Relaxed structures from a DFT study of the Zn vacancy at the threading screw (c-type) dislocation in ZnO (P63mc)

They can include metastable forms and reference structures, such as a clean host or a free molecule. Learned potentials proposed many of the starting structures, and made any amorphous part.

The defect in the dipole's cell (O336Zn335, charge -2), relaxed in r2SCAN:
671
Lattice="17.7143 -19.567 2.6031 20.9673 19.567 -2.603 0 0 10.4225" pbc="T T T"
O 27.64 12.12 -1.493
O 18.034 12.122 -1.407
O 16.451 14.891 -1.431
O 21.216 12.14 -1.27
O 24.431 12.136 -1.301
O 19.598 14.977 -1.177
Zn 14.755 10.249 -1.058
O 22.822 14.959 -1.109
Zn 27.694 10.226 -0.928
Zn 16.366 13.029 -0.874
O 21.198 17.776 -0.861
Zn 26.079 7.435 -0.797
Zn 16.394 7.491 -0.843
Zn 17.994 10.265 -0.792
Zn 19.608 7.456 -0.663
Zn 24.455 10.249 -0.722
Zn 21.217 10.261 -0.68
Zn 26.078 13.036 -0.707
Zn 19.585 13.08 -0.658
Zn 24.5 4.633 -0.555
Zn 17.995 4.663 -0.566
Zn 22.85 7.448 -0.648
Zn 22.827 13.053 -0.601
Zn 17.933 15.886 -0.584
Zn 21.239 4.664 -0.476
Zn 21.191 15.853 -0.422
Zn 19.635 1.889 -0.222
Zn 22.884 1.88 -0.225
O 32.298 1.928 -0.12
O 5.126 4.646 -0.104
Zn 1.856 0.896 0.085
Zn 5.103 0.882 0.1
Zn 37.278 0.896 0.102
O 8.301 4.765 0.1
Zn 14.606 -0.885 0.205
Zn 27.688 -0.942 0.175
Zn 8.306 0.838 0.205
Zn 33.932 0.912 0.153
O 9.765 2.116 0.19
O 34.041 4.673 0.179
O 9.989 7.449 0.433
Zn 16.352 -3.658 0.534
Zn 26.067 -3.682 0.543
Zn 6.721 3.658 0.512
O 11.455 -4.642 0.629
O 11.644 4.641 0.622
O 30.801 4.629 0.641
O 11.593 10.248 0.573
O 31.002 -4.686 0.664
Zn 11.54 1.536 0.772
O 13.212 7.462 0.801
Zn 27.604 -6.595 0.942
Zn 13.132 -3.589 0.873
Zn 30.79 -1.594 0.906
Zn 32.479 3.595 0.865
Zn 9.826 3.915 0.941
Zn 8.278 6.573 0.87
O 29.231 7.439 0.873
O 14.809 10.271 0.923
Zn 29.158 -4 0.973
O 8.273 -4.617 1.097
O 32.758 -1.97 1.061
O 13.444 1.994 1.103
O 27.636 4.582 1.115
O 16.426 7.473 1.137
O 27.625 10.239 1.052
O 16.397 13.121 1.106
Zn 11.559 -6.504 1.246
O 9.951 -1.718 1.212
O 29.434 1.587 1.213
O 14.834 4.697 1.157
Zn 11.538 6.525 1.234
O 26.031 7.429 1.181
O 18.016 10.295 1.188
Zn 30.875 -6.524 1.328
Zn 30.904 6.457 1.289
O 19.611 7.45 1.317
O 22.825 7.447 1.334
O 21.215 10.278 1.301
O 24.426 10.269 1.258
O 19.606 13.116 1.323
O 26.03 13.085 1.275
Zn 9.943 -9.338 1.368
O 5.086 -4.617 1.405
Zn 29.325 3.571 1.433
O 17.997 4.616 1.415
O 24.444 4.614 1.431
Zn 13.139 9.344 1.395
O 22.817 13.09 1.378
O 17.979 15.94 1.399
Zn 9.966 -3.699 1.518
O 21.218 4.625 1.507
Zn 29.294 9.285 1.513
Zn 14.741 12.15 1.546
Zn 8.34 -6.524 1.613
O 6.7 -1.816 1.588
O 35.666 -1.744 1.646
O 26.069 1.801 1.608
O 21.203 15.901 1.557
Zn 32.484 -3.776 1.681
O 3.478 -1.808 1.737
O 16.359 1.774 1.684
Zn 13.149 3.829 1.674
Zn 27.703 6.463 1.663
Zn 14.756 6.593 1.67
Zn 16.368 9.359 1.713
Zn 27.655 12.066 1.744
O 19.599 1.812 1.761
O 22.844 1.812 1.761
Zn 26.061 9.291 1.79
Zn 17.956 12.166 1.833
Zn 16.289 14.99 1.802
Zn 17.978 6.527 1.915
Zn 24.461 6.512 1.94
Zn 19.589 9.337 1.895
Zn 22.827 9.326 1.924
Zn 24.438 12.118 1.93
Zn 6.744 -3.751 2.009
Zn 16.343 3.729 2.013
Zn 26.113 3.723 2.027
Zn 21.219 6.531 2.012
Zn 21.189 12.139 1.96
O 17.931 -0.987 2.101
O 21.206 -0.975 2.085
O 24.473 -0.982 2.106
O 1.864 0.984 2.068
O 5.129 0.979 2.089
O 37.272 1.007 2.083
Zn 22.804 14.917 2.121
Zn 19.539 14.955 2.056
Zn 3.484 -3.736 2.168
O 27.707 -1.062 2.184
O 14.568 -1.046 2.241
Zn 27.65 0.888 2.226
O 8.352 1.005 2.207
O 33.89 1.081 2.189
Zn 19.598 3.74 2.19
Zn 22.854 3.736 2.191
Zn 8.249 -0.933 2.291
Zn 33.917 -0.941 2.277
Zn 11.055 -0.651 2.275
Zn 14.642 0.961 2.305
O 19.591 -14.912 2.432
O 19.58 -3.746 2.377
O 22.834 -3.748 2.39
Zn 5.101 -0.964 2.444
Zn 30.394 0.539 2.416
Zn 21.163 17.703 2.371
O 16.332 -14.9 2.504
O 26.086 -3.767 2.535
O 16.325 -3.749 2.514
Zn 1.848 -0.949 2.477
Zn 37.261 -0.938 2.451
Zn 17.976 0.953 2.471
Zn 21.233 0.958 2.495
Zn 24.493 0.963 2.468
O 6.75 3.75 2.502
O 17.968 -12.123 2.626
O 21.211 -12.12 2.605
O 19.589 -9.319 2.644
O 17.967 -6.522 2.619
O 21.205 -6.522 2.563
O 24.423 -12.089 2.732
O 22.818 -9.309 2.68
O 24.451 -6.538 2.658
O 11.542 1.112 2.714
O 14.723 -12.104 2.803
O 16.354 -9.33 2.757
O 14.724 -6.568 2.824
Zn 19.583 -1.821 2.811
Zn 22.845 -1.817 2.819
O 30.889 -1.22 2.835
Zn 3.485 1.823 2.802
Zn 35.617 1.815 2.835
O 8.347 6.56 2.847
O 26.066 -9.349 2.869
O 27.668 -6.59 2.916
O 29.28 -3.923 2.917
O 13.079 -3.796 2.862
Zn 16.303 -1.802 2.869
Zn 26.069 -1.817 2.942
Zn 6.71 1.818 2.923
O 9.95 3.843 2.894
O 32.422 3.79 2.857
Zn 17.963 -15.883 2.995
Zn 21.199 -15.894 2.993
O 13.098 -9.316 3.012
O 9.988 9.312 3.029
Zn 14.732 -15.888 3.137
O 11.465 -12.114 3.098
Zn 17.982 -4.616 3.133
Zn 21.21 -4.614 3.071
Zn 5.095 4.628 3.118
Zn 19.591 -13.086 3.181
Zn 22.805 -13.09 3.238
Zn 19.599 -7.438 3.236
O 11.485 -6.509 3.228
Zn 24.435 -4.621 3.15
Zn 9.816 1.913 3.233
O 11.6 6.491 3.217
Zn 16.364 -13.085 3.275
Zn 17.992 -10.273 3.302
Zn 21.201 -10.262 3.271
O 9.875 -9.315 3.348
Zn 22.809 -7.424 3.264
O 30.926 -6.513 3.306
Zn 14.778 -4.672 3.329
Zn 29.106 -1.987 3.259
O 30.838 6.503 3.275
Zn 24.395 -10.238 3.397
Zn 16.394 -7.457 3.357
Zn 13.197 -1.935 3.426
Zn 32.529 1.93 3.444
O 29.121 3.765 3.44
Zn 8.251 4.677 3.405
Zn 34.109 4.658 3.355
O 13.204 9.291 3.375
Zn 13.138 -13.075 3.505
Zn 14.765 -10.259 3.48
Zn 26.002 -7.465 3.452
Zn 27.577 -4.69 3.461
O 9.761 -3.843 3.489
O 29.239 9.305 3.496
O 14.811 12.112 3.523
Zn 13.162 -7.457 3.647
O 8.242 -6.553 3.595
O 13.142 3.586 3.643
O 14.788 6.461 3.645
O 27.61 6.521 3.646
Zn 27.64 -10.24 3.653
O 32.481 -3.593 3.652
Zn 9.924 7.449 3.651
O 16.406 9.294 3.69
O 27.621 12.103 3.724
Zn 11.543 -10.28 3.778
Zn 29.247 -7.428 3.756
Zn 11.542 -4.628 3.825
Zn 30.866 4.59 3.819
O 26.015 9.311 3.769
Zn 11.539 10.267 3.808
O 18 12.135 3.811
O 16.392 14.964 3.776
Zn 30.822 -4.624 3.923
Zn 11.474 4.64 3.875
O 17.999 6.473 3.894
O 24.417 6.476 3.921
O 19.606 9.307 3.874
O 22.815 9.311 3.905
O 21.204 12.14 3.942
O 24.423 12.142 3.911
Zn 9.942 -7.47 4.008
O 6.671 -3.656 3.999
O 11.343 -1.387 3.986
O 26.02 3.636 4.014
O 16.374 3.652 3.992
O 21.209 6.492 3.991
Zn 13.122 7.447 4.048
O 19.58 14.974 4.039
O 3.455 -3.678 4.149
O 30.717 1.295 4.092
Zn 29.303 7.42 4.099
O 22.817 14.961 4.103
O 27.525 0.78 4.213
O 19.593 3.685 4.168
O 22.81 3.683 4.17
Zn 14.745 10.261 4.153
O 8.175 -0.802 4.271
O 33.989 -0.798 4.258
O 14.621 0.844 4.306
Zn 14.692 4.617 4.348
Zn 27.682 10.212 4.294
Zn 16.337 13.091 4.321
Zn 8.263 -4.774 4.377
Zn 9.552 -2.153 4.365
O 5.052 -0.885 4.424
O 37.278 -0.878 4.428
O 17.943 0.897 4.448
O 24.411 0.886 4.446
Zn 12.783 1.728 4.361
Zn 28.939 2.107 4.404
Zn 27.657 4.701 4.381
Zn 16.35 7.447 4.364
Zn 26.061 7.448 4.416
Zn 17.968 10.267 4.414
O 21.19 17.772 4.354
Zn 32.134 -1.716 4.47
O 1.841 -0.892 4.457
O 21.193 0.902 4.474
Zn 19.585 7.455 4.545
Zn 21.204 10.26 4.533
Zn 24.445 10.255 4.489
Zn 26.07 13.045 4.506
Zn 5.086 -4.662 4.63
Zn 17.947 4.649 4.647
Zn 22.836 7.45 4.567
Zn 19.569 13.075 4.553
Zn 22.817 13.055 4.611
Zn 17.912 15.886 4.636
Zn 24.466 4.641 4.663
Zn 21.211 4.665 4.736
O 19.602 -1.866 4.793
O 22.859 -1.869 4.802
Zn 35.562 -1.826 4.829
O 3.534 1.875 4.782
Zn 16.253 1.862 4.812
O 35.749 1.914 4.814
Zn 21.18 15.85 4.788
Zn 6.664 -1.882 4.909
O 16.356 -1.869 4.858
O 26.14 -1.854 4.921
O 6.821 1.858 4.907
Zn 26.067 1.852 4.941
O 17.96 -15.8 4.975
O 21.214 -15.817 4.973
Zn 3.449 -1.884 4.975
Zn 19.57 1.884 4.98
Zn 22.827 1.885 4.994
O 14.704 -15.791 5.114
O 17.973 -4.64 5.113
O 21.229 -4.641 5.052
O 24.495 -4.642 5.133
O 5.159 4.644 5.101
O 19.601 -13.032 5.16
O 22.836 -13.032 5.219
O 19.603 -7.435 5.215
O 22.85 -7.427 5.244
O 29.36 -1.929 5.152
O 10.142 1.88 5.164
O 16.35 -13.025 5.253
O 17.99 -10.249 5.28
O 21.222 -10.233 5.251
O 16.386 -7.476 5.334
O 14.793 -4.765 5.31
Zn 17.991 -0.882 5.322
Zn 21.238 -0.889 5.314
Zn 24.494 -0.879 5.343
Zn 1.893 0.899 5.295
Zn 5.149 0.886 5.317
Zn 37.341 0.9 5.301
O 34.124 4.776 5.33
Zn 17.938 -17.731 5.397
O 24.452 -10.228 5.374
O 26.086 -7.457 5.427
O 27.734 -4.671 5.424
O 13.326 -2.118 5.403
Zn 14.786 -0.841 5.421
Zn 8.491 0.88 5.41
Zn 34.179 0.865 5.383
O 32.711 2.107 5.381
O 8.41 4.65 5.376
O 13.107 -12.992 5.48
O 14.734 -10.224 5.459
Zn 27.818 -0.817 5.456
O 13.101 -7.451 5.632
Zn 19.613 -3.667 5.611
Zn 22.856 -3.667 5.621
O 10.005 7.448 5.631
Zn 16.349 -14.945 5.748
Zn 19.585 -14.941 5.664
O 29.333 -7.464 5.735
Zn 16.372 -3.659 5.726
Zn 6.743 3.659 5.742
Zn 21.204 -12.115 5.837
O 11.491 -10.253 5.76
Zn 18.001 -6.474 5.845
Zn 21.221 -6.467 5.797
O 11.445 -4.641 5.824
Zn 26.095 -3.632 5.77
O 11.634 4.643 5.848
O 30.769 4.647 5.809
O 11.597 10.26 5.788
Zn 17.99 -12.135 5.859
Zn 19.605 -9.294 5.876
Zn 22.815 -9.276 5.917
Zn 24.451 -6.458 5.896
O 30.957 -4.649 5.893
Zn 14.771 -12.119 6.022
Zn 24.398 -12.096 5.979
Zn 16.401 -9.332 5.99
O 9.873 -7.46 5.992
Zn 11.55 -1.545 5.981
Zn 30.939 1.225 6.049
O 13.201 7.45 6.025
Zn 26.039 -9.301 6.104
Zn 14.811 -6.577 6.073
Zn 27.664 -6.483 6.143
Zn 13.264 -3.92 6.149
Zn 29.29 -3.559 6.137
Zn 9.959 3.584 6.086
Zn 32.561 3.871 6.131
Zn 8.334 6.496 6.064
O 29.222 7.469 6.078
O 14.804 10.276 6.132
Zn 13.157 -9.333 6.24
Zn 11.542 -12.148 6.336
O 9.644 -1.996 6.309
O 28.957 1.914 6.311
O 14.811 4.619 6.322
O 27.611 4.674 6.345
O 16.408 7.453 6.341
O 27.638 10.283 6.273
O 16.408 13.112 6.304
Zn 11.548 -6.529 6.43
O 8.249 -4.696 6.353
O 32.454 -1.718 6.411
O 13.136 1.716 6.432
O 26.017 7.47 6.392
O 18.011 10.282 6.393
Zn 30.852 -6.473 6.547
Zn 11.525 6.502 6.469
Zn 30.887 6.48 6.502
O 19.612 7.45 6.526
O 22.828 7.449 6.546
O 21.217 10.279 6.513
O 24.425 10.286 6.468
O 19.611 13.111 6.533
O 26.044 13.103 6.486
Zn 9.944 -9.346 6.577
O 5.081 -4.608 6.612
O 17.996 4.624 6.632
O 24.452 4.612 6.642
Zn 13.14 9.336 6.602
O 22.824 13.095 6.59
O 18 15.951 6.624
Zn 13.12 3.695 6.739
O 21.226 4.625 6.718
Zn 29.3 9.312 6.733
Zn 14.742 12.159 6.74
Zn 32.411 -3.6 6.772
O 35.653 -1.762 6.817
O 16.387 1.818 6.811
Zn 14.744 6.522 6.842
O 21.221 15.901 6.767
Zn 8.327 -6.594 6.863
Zn 9.936 -3.834 6.875
O 6.726 -1.773 6.883
O 26.103 1.759 6.91
Zn 29.32 3.72 6.893
Zn 27.686 6.533 6.915
Zn 16.359 9.344 6.911
O 3.481 -1.805 6.958
O 19.607 1.817 6.964
O 22.852 1.806 6.976
Zn 26.067 9.331 7.006
Zn 27.695 12.127 6.952
Zn 17.961 12.152 7.036
Zn 16.327 14.963 7.014
Zn 17.974 6.537 7.123
Zn 19.59 9.337 7.103
Zn 22.833 9.329 7.134
Zn 24.452 12.135 7.141
Zn 6.74 -3.73 7.21
Zn 26.134 3.702 7.228
Zn 16.342 3.752 7.233
Zn 21.221 6.531 7.221
Zn 24.468 6.512 7.151
Zn 21.198 12.14 7.171
O 17.968 -0.977 7.311
O 21.238 -0.976 7.297
O 24.517 -0.996 7.326
O 1.907 0.98 7.277
O 5.17 0.987 7.301
O 37.357 0.999 7.285
Zn 22.825 14.923 7.331
Zn 19.56 14.951 7.263
O 17.999 -17.676 7.376
Zn 3.48 -3.734 7.386
O 14.739 -1.008 7.423
Zn 33.924 -0.902 7.398
O 8.529 1.042 7.445
O 34.205 1.042 7.362
Zn 19.603 3.744 7.393
Zn 22.864 3.733 7.405
Zn 8.443 -0.965 7.508
O 27.891 -1.021 7.462
Zn 12.038 0.639 7.49
Zn 14.842 0.929 7.51
O 19.611 -14.911 7.643
O 22.859 -3.753 7.6
O 19.602 -3.743 7.591
Zn 37.235 -0.941 7.648
Zn 21.201 17.705 7.576
O 16.352 -14.899 7.726
O 16.344 -3.748 7.717
O 26.12 -3.742 7.745
Zn 1.842 -0.951 7.688
Zn 5.108 -0.954 7.669
Zn 17.988 0.966 7.667
Zn 21.239 0.958 7.706
Zn 24.509 0.951 7.692
Zn 27.915 1.005 7.675
O 6.77 3.747 7.721
O 17.983 -12.12 7.838
O 21.231 -12.122 7.817
O 17.98 -6.524 7.826
O 21.221 -6.527 7.775
O 19.601 -9.321 7.856
O 22.84 -9.318 7.894
O 24.47 -6.524 7.873
O 11.546 -1.122 7.926
O 30.988 1.305 7.891
O 14.751 -12.068 8
O 24.468 -12.122 7.955
O 16.369 -9.319 7.968
Zn 19.616 -1.817 8.026
Zn 22.884 -1.821 8.031
Zn 3.524 1.827 8.01
O 8.364 6.562 8.04
O 26.084 -9.33 8.079
O 14.744 -6.558 8.051
O 27.711 -6.53 8.114
O 13.14 -3.846 8.102
O 29.382 -3.673 8.114
Zn 16.385 -1.817 8.14
Zn 26.194 -1.778 8.096
Zn 6.795 1.8 8.073
Zn 35.776 1.838 8.134
O 10.012 3.789 8.075
O 32.537 3.92 8.088
Zn 17.98 -15.883 8.206
Zn 21.222 -15.89 8.201
O 13.1 -9.307 8.221
O 9.984 9.305 8.239
Zn 14.734 -15.899 8.334
O 11.469 -12.104 8.319
Zn 18.004 -4.619 8.333
Zn 21.235 -4.617 8.282
Zn 32.714 1.942 8.291
Zn 5.116 4.617 8.339
Zn 19.605 -13.085 8.392
Zn 19.613 -7.439 8.446
O 11.485 -6.491 8.414
Zn 24.48 -4.601 8.368
Zn 13.275 -1.918 8.449
Zn 16.372 -13.079 8.477
Zn 22.826 -13.092 8.451
Zn 18.002 -10.272 8.515
Zn 21.216 -10.262 8.481
Zn 22.833 -7.427 8.472
O 30.921 -6.472 8.531
Zn 8.314 4.666 8.542
O 11.599 6.501 8.451
O 30.856 6.511 8.478
Zn 24.427 -10.253 8.598
O 9.876 -9.288 8.558
Zn 16.415 -7.455 8.582
Zn 26.049 -7.428 8.64
Zn 14.841 -4.676 8.614
Zn 27.705 -4.59 8.582
Zn 29.425 -1.729 8.595
Zn 9.897 1.927 8.637
Zn 34.211 4.701 8.625
O 13.209 9.3 8.582
Zn 13.177 -13.01 8.732
Zn 14.777 -10.234 8.694
O 13.325 3.836 8.71
O 29.244 9.298 8.712
O 14.835 12.093 8.719
Zn 13.162 -7.446 8.848
O 8.294 -6.46 8.838
O 9.942 -3.59 8.845
O 32.558 -3.622 8.777
O 29.254 3.718 8.809
O 14.841 6.547 8.823
Zn 27.647 -10.246 8.86
O 27.623 6.493 8.888
Zn 9.922 7.444 8.872
O 16.43 9.32 8.891
Zn 11.541 -10.262 8.993
Zn 29.252 -7.413 8.969
Zn 11.545 4.619 9.045
O 26.027 9.308 8.984
Zn 11.538 10.25 9.016
Zn 11.611 -4.643 9.078
Zn 30.861 -4.565 9.094
Zn 30.947 4.578 9.064
O 18.019 6.483 9.105
O 24.427 6.474 9.132
O 19.624 9.303 9.083
O 22.824 9.309 9.115
Zn 9.96 -7.448 9.241
O 6.707 -3.65 9.189
O 11.748 1.374 9.202
O 26.041 3.638 9.211
O 16.413 3.654 9.224
O 21.224 6.49 9.201
Zn 13.139 7.454 9.24
Zn 29.317 7.401 9.313
O 3.482 -3.676 9.365
O 34.187 -0.721 9.422
O 19.624 3.683 9.374
O 22.834 3.681 9.383
Zn 8.389 -4.618 9.546
Zn 32.581 -1.795 9.489
O 8.463 -0.845 9.509
O 30.899 -0.795 9.518
O 14.916 0.798 9.49
Zn 10.298 -1.733 9.563
O 5.138 -0.895 9.647
O 37.328 -0.866 9.631
O 27.749 0.747 9.603
O 18.035 0.887 9.647
Zn 13.537 2.144 9.582
Zn 27.744 4.602 9.552
Zn 14.82 4.767 9.603
O 1.881 -0.894 9.668
O 21.242 0.9 9.685
O 24.474 0.885 9.668
Zn 30.375 1.173 9.729
Zn 5.131 -4.642 9.843
Zn 6.829 -1.862 10.013
O 19.572 -1.865 10.008
O 22.83 -1.875 10.012
Zn 26.21 1.832 10.024
O 3.494 1.872 9.992
O 16.279 -1.856 10.125
O 26.051 -1.928 10.079
Zn 35.643 -1.817 10.082
O 6.738 1.87 10.063
Zn 16.423 1.88 10.132
O 35.633 1.895 10.116
O 17.993 -15.802 10.187
O 21.234 -15.815 10.181
Zn 3.506 -1.876 10.175
O 14.756 -15.783 10.322
O 24.452 -4.667 10.348
O 17.942 -4.632 10.316
O 21.205 -4.643 10.262
O 19.604 -13.025 10.371
O 22.836 -13.045 10.43
O 19.584 -7.429 10.426
O 12.956 -1.881 10.38
O 16.365 -13.005 10.458
O 17.978 -10.226 10.494
O 21.211 -10.235 10.46
O 22.825 -7.439 10.451
Zn 17.95 -0.884 10.539
Zn 21.215 -0.89 10.523
Zn 24.468 -0.888 10.536
Zn 17.998 -17.731 10.618
O 24.434 -10.251 10.574
O 26.039 -7.513 10.618
O 16.346 -7.426 10.557
O 27.615 -4.826 10.551
O 14.686 -4.645 10.585
O 29.109 -2.267 10.588
O 13.149 -12.962 10.707
O 14.737 -10.199 10.672
O 13.086 -7.437 10.829
Zn 19.592 -3.668 10.819
Zn 22.833 -3.671 10.829
Zn 16.394 -14.92 10.942
Zn 19.611 -14.932 10.874
Zn 21.211 -12.116 11.048
O 11.494 -10.239 10.97
O 29.326 -7.474 10.952
Zn 21.208 -6.469 11.006
Zn 18.001 -12.114 11.069
Zn 19.602 -9.288 11.087
Zn 22.809 -9.287 11.123
Zn 17.988 -6.463 11.062
Zn 24.431 -6.482 11.097
Zn 14.805 -12.085 11.247
Zn 24.406 -12.119 11.176
Zn 16.393 -9.29 11.203
O 9.884 -7.447 11.218
Zn 26.018 -9.343 11.311
Zn 14.757 -6.493 11.27
Zn 11.553 -12.14 11.535
Zn 13.156 -9.311 11.452
O 17.95 -17.683 12.6
